Computed values

| crystal | symmetry | functional | elastic modulus C44 [GPa] |
|---|---|---|---|
| RuCuAl4 | P4/mmm, No. 123 | PET-OMAD-S (machine-learned potential) | 51.59 |